Formula	Symmetry	System	Functional	Remark	E$_{vac}$ − E$_{F}$ [eV]
Lu2Ni2In	-	(100) film, about 7 Å thick, with Sc for the outermost Lu	BEEF-vdW	-	3.6
MoWNbTa	P4mm	(110) facet, 9.0 Å film	HSE06	-	4.8
InPt$_{2}$Ti$_{2}$	-	thin (100)-oriented layer, about 7 Å thick (on the ordered crystal's own axes), with Pd for the outermost Pt	r2SCAN	-	4.0
TiPt4	Imma	(001) surface, 14.0 Å film	PBEsol	-	5.0
HfZrGa2	I41md	(110) surface, 4.1 Å film	PBEsol	doubtful	4.5
Zn$_{5}$Hf$_{4}$Sc	P4/mmm	(110) facet, 4.6 Å film	r²SCAN+SOC	-	4.1
AlScGe	C2/m	(100) facet, 12.3 Å film	LDA	-	3.6
Ni$_{2}$PtRu	P4/mmm	(110) facet, 11.2 Å film	r2SCAN	-	5.1